DFT results

With r²SCAN, we obtain for Ni$_3$InAs (P$\bar{6}$m2, #187) an abs(P(E$_F$)) of 9 %. Calculations on TiAu$_4$ (I4/m, #87) with r²SCAN (remark: the magnetic order is undecided) yield an abs(P(E$_F$)) of 45 %.